Computed values

Task: estimate the PBEsol result for the Hf-Zr compound Hf7Zr3 [Immm].
Answer: density of states within about 0.2 eV of the Fermi level 1.164 states/eV per atom

Q: What does MS-PBEl give for Ag2ClF2 (001) [Fddd] (7.1 Å thick film)?
A: The density of states within about 0.2 eV of the Fermi level is 0.387 states/eV per atom.

Task: estimate the SCAN+rVV10 result for the Fe-Pt-Ga compound FePt2Ga [I4/mmm].
Answer: density of states within about 0.2 eV of the Fermi level 0.404 states/eV per atom, mean Fermi velocity 5.438 10⁵ m/s, spin polarisation near the Fermi level -45.52 % and largest spin moment on one atom 3.227 μB

Q: What does r2SCAN give for the (100) face of Zr-Pd-Al compound ZrPd2Al5 [I4/mmm] (10.2 Å thick film)?
A: The density of states within about 0.2 eV of the Fermi level is 0.343 states/eV per atom.

Q: What does vdW-DF3-opt2 give for tungsten nitride (W2N3) [P63/mmc]?
A: The density of states within about 0.2 eV of the Fermi level is 0.407 states/eV per atom.

Task: estimate the HISS result for the (100) face of palladium aluminum germanide (Pd7AlGe2) [I4/mmm] (6.0 Å thick film).
Answer: density of states within about 0.2 eV of the Fermi level 0.263 states/eV per atom

Q: What does r2SCAN give for the (100) face of Ru-Pt-Ni compound Ru3PtNi2 [Pmma] (5.6 Å thick film)?
A: The density of states within about 0.2 eV of the Fermi level is 1.508 states/eV per atom.

Q: What does PBEsol give for the (110) surface of Nb4RhPt3 [P4/mmm] (5.9 Å film)?
A: The density of states within about 0.2 eV of the Fermi level is 0.815 states/eV per atom.

Task: estimate the PBEsol result for the Ba-Mg-In compound Ba4MgIn [P4/mmm] (remark: doubtful).
Answer: density of states within about 0.2 eV of the Fermi level 0.856 states/eV per atom

Task: estimate the PBEsol result for a (110) slab of V-Ru compound VRu (~13 Å thick, outermost Ru replaced by Co).
Answer: density of states within about 0.2 eV of the Fermi level 1.437 states/eV per atom, spin polarisation near the Fermi level 28.74 % and largest spin moment on one atom 0.987 μB

Q: What does PBEsol give for the Zr-Ni-In-Ga compound Zr2Ni4InGa [P-3m1]?
A: The density of states within about 0.2 eV of the Fermi level is 0.645 states/eV per atom, the shear modulus (Hill average) is 61.38 GPa, the Young's modulus (Hill average) is 163.3 GPa, the elastic constant C11 is 254.1 GPa, the elastic constant C12 is 127.5 GPa and the elastic constant C13 is 109.8 GPa.

Task: estimate the r2SCAN result for the (11-20) face of magnesium iridium rhodium germanide (Mg4IrRhGe2) [P-6m2] (8.5 Å thick film) (remark: doubtful).
Answer: density of states within about 0.2 eV of the Fermi level 0.371 states/eV per atom

Task: estimate the optPBE-vdW result for the (001) face of Ir-Co compound Ir2Co [C2/m] (12.0 Å thick film).
Answer: density of states within about 0.2 eV of the Fermi level 1.389 states/eV per atom, spin polarisation near the Fermi level -4.16 % and largest spin moment on one atom 1.579 μB

Task: estimate the SOGGA result for the (100) surface of SrRh2Ga2 [I4/mmm] (4.3 Å film) (remark: doubtful).
Answer: density of states within about 0.2 eV of the Fermi level 0.521 states/eV per atom

Task: estimate the HSE06 result for the (100) surface of ZrMoSi [Pnma] (13.9 Å film).
Answer: density of states within about 0.2 eV of the Fermi level 0.409 states/eV per atom

Task: estimate the HSE06 result for titanium cobalt selenide (Ti6CoSe2) [P-62m].
Answer: density of states within about 0.2 eV of the Fermi level 0.451 states/eV per atom

Q: What does HISS give for the (010) face of nickel aluminum phosphide (Ni2AlP) [P21/c] (8.2 Å thick film)?
A: The density of states within about 0.2 eV of the Fermi level is 0.246 states/eV per atom.

Q: What does BLYP give for the (110) face of Ti-W-Mn compound TiW2Mn [F-43m] (4.3 Å thick film)?
A: The density of states within about 0.2 eV of the Fermi level is 1.008 states/eV per atom.

Q: What does PBEsol give for the Mg-Ti-Ga compound MgTi2Ga2 [P4/mbm]?
A: The density of states within about 0.2 eV of the Fermi level is 0.656 states/eV per atom.

Task: estimate the PBEsol result for the Mg-Pd-Au compound Mg4PdAu2 [R-3m].
Answer: density of states within about 0.2 eV of the Fermi level 0.322 states/eV per atom, shear modulus (Hill average) 34.86 GPa, Young's modulus (Hill average) 91.06 GPa, elastic constant C11 127.3 GPa, elastic constant C12 62.11 GPa and elastic constant C13 50.18 GPa

Task: estimate the rev-vdW-DF2 result for the (10-10) face of Sc-Ir-Ga compound Sc2Ir3Ga [P-3m1] (3.8 Å thick film) (remark: doubtful).
Answer: density of states within about 0.2 eV of the Fermi level 0.384 states/eV per atom

Q: What does r2SCAN give for the (0001) surface of EuHg3 [P63/mmc] (5.0 Å film) (remark: not the ground state)?
A: The density of states within about 0.2 eV of the Fermi level is 0.797 states/eV per atom and the largest spin moment on one atom is 7.017 μB.

Task: estimate the r2SCAN result for the (001) surface of Pd8Al [I4/mmm] (7.7 Å film).
Answer: density of states within about 0.2 eV of the Fermi level 1.116 states/eV per atom

Q: What does HSE06 give for the Ba-Pd-Ag-Ga compound BaPdAg2Ga4 [R-3m]?
A: The density of states within about 0.2 eV of the Fermi level is 0.347 states/eV per atom.